Task: estimate the DFT (r2SCAN) result for a (213̄1)-oriented surface of LaPd₅ (space group P6/mmm, No. 191).
Answer: γ_surf 1.47 J m⁻²

Q: What does r²SCAN+rVV10 give for a (701̄)-oriented surface of Cu₃Ga₃Te₄Se₂ (space group C2, No. 5)?
A: The γ_surf is 0.54 J m⁻².

Task: estimate the DFT (r2SCAN) result for a (101̄2)-oriented surface of MgSb₄Se₇ (space group P3̄m1, No. 164).
Answer: γ_surf 0.28 J m⁻²

Q: What does r²SCAN+rVV10 give for a (203̄)-oriented surface of GeSb₃Te₆ (space group P2₁/m, No. 11)?
A: The γ_surf is 0.23 J m⁻².

Task: estimate the r²SCAN+U result for the (121) surface of Mg3VO4 (space group P2/c).
Answer: γ_surf 1.17 J m⁻²

Task: estimate the DFT (r2SCAN) result for a (210)-oriented surface of MnP-type WP.
Answer: γ_surf 1.77 J m⁻²

Task: estimate the DFT (r2SCAN) result for the (11-20) surface of Au2InGaO4 (space group P-3m1).
Answer: γ_surf 0.86 J m⁻²

Task: estimate the DFT (r2SCAN) result for the (10-13) surface of GdZnGa (space group P63/mmc).
Answer: γ_surf 1.24 J m⁻²

Task: estimate the r²SCAN+rVV10 result for a (100)-oriented surface of CaHgSn₂P₄ (space group I4̄, No. 82).
Answer: γ_surf 0.65 J m⁻²

Task: estimate the DFT (r2SCAN) result for the (10-12) surface of Cu2HfGa (space group P63/mmc).
Answer: γ_surf 2.00 J m⁻²

Task: estimate the DFT-PBEsol result for a (110)-oriented surface of La₃ZrO (space group Pm3̄m, No. 221) (remark: perhaps lowered by a distortion).
Answer: γ_surf 1.12 J m⁻²

Task: estimate the DFT (r2SCAN) result for a (023)-oriented surface of pseudobrookite-type Ga₂TiO₅.
Answer: γ_surf 0.98 J m⁻²

Task: estimate the DFT (r2SCAN) result for a (011)-oriented surface of Hf₄GaC₂ (space group Cmcm, No. 63).
Answer: γ_surf 2.32 J m⁻²

Task: estimate the r²SCAN+rVV10 result for the (100) surface of LiCaBi (space group Pnma).
Answer: γ_surf 0.82 J m⁻²

Q: What does DFT (r2SCAN) give for a (011)-oriented surface of La₂NiRhO₆ (space group P2₁/c, No. 14)?
A: The γ_surf is 1.33 J m⁻².

Q: What does DFT (r2SCAN) give for a (101̄1)-oriented surface of SrMnTeO₆ (space group P312, No. 149) (remark: may be polar)?
A: The γ_surf is 1.05 J m⁻².

Task: estimate the DFT (r2SCAN) result for a (001)-oriented surface of RbHfF₅ (space group Cmce, No. 64).
Answer: γ_surf 0.32 J m⁻²

Task: estimate the r²SCAN+rVV10 result for a (1̄11)-oriented surface of BiInTa₂O₈ (space group P1̄, No. 2).
Answer: γ_surf 1.27 J m⁻²

Task: estimate the r²SCAN+rVV10 result for a (101̄)-oriented surface of Tl₃ScSe₃ (space group P2₁/m, No. 11).
Answer: γ_surf 0.31 J m⁻²

Task: estimate the DFT (r2SCAN) result for a (110)-oriented surface of Ra₄OF₆ (space group P4₂/nmc, No. 137) (remark: may be polar).
Answer: γ_surf 1.04 J m⁻²

Q: What does DFT (r2SCAN) give for the (010) surface of HfMoSb4 (space group Cm)?
A: The γ_surf is 1.23 J m⁻².

Task: estimate the DFT (r2SCAN) result for a (110)-oriented surface of HfNi₄As₂ (space group P4₂/mnm, No. 136) (no spin).
Answer: γ_surf 1.54 J m⁻²

Q: What does r²SCAN+rVV10 give for a (0001)-oriented surface of Bi₂InSe₄ (space group R3̄m, No. 166)?
A: The γ_surf is 0.16 J m⁻².

Q: What does DFT (r2SCAN) give for the (311) surface of SrPrAl3O7 (space group Cmm2)?
A: The γ_surf is 1.54 J m⁻².

Task: estimate the DFT (r2SCAN) result for a (0001)-oriented surface of Ba₃Al₃Si₂ (space group P6₃/mmc, No. 194).
Answer: γ_surf 0.47 J m⁻²

Task: estimate the DFT (r2SCAN) result for a (051)-oriented surface of Cu₃SeBr₂ (space group Imm2, No. 44).
Answer: γ_surf 0.19 J m⁻²

Q: What does DFT (r2SCAN) give for a (101)-oriented surface of ThCr₂Si₂C (space group P4/mmm, No. 123)?
A: The γ_surf is 1.83 J m⁻².

Q: What does DFT (r2SCAN) give for a (102)-oriented surface of AgMg₂GaSe₄ (space group I4̄2m, No. 121)?
A: The γ_surf is 0.47 J m⁻².

Task: estimate the DFT (r2SCAN) result for a (401)-oriented surface of Y₅Au₂Si₂ (space group Cmce, No. 64).
Answer: γ_surf 1.24 J m⁻²

Task: estimate the DFT-PBEsol result for a (011̄5)-oriented surface of CdAlBiTe (space group R3m, No. 160).
Answer: γ_surf 0.45 J m⁻²

Q: What does DFT (r2SCAN) give for a (213̄0)-oriented surface of SrZn₄O₅ (space group P3m1, No. 156) (remark: perhaps lowered by a distortion)?
A: The γ_surf is 0.50 J m⁻².

Q: What does DFT (r2SCAN) give for a (201)-oriented surface of TiVFe₆ (space group P4/mmm, No. 123)?
A: The γ_surf is 2.61 J m⁻².